At the hybrid DFT (HSE06) level, mercury(II) cyanamide (space group R-3m) shows a m_e* of 0.47 m₀.
At the DFT (LDA) level, AlMg4Y6Zn (space group P2/m) (1 + 1 superlattice) shows a density of states within about 0.4 eV of the Fermi energy of 0.956 states/eV per atom.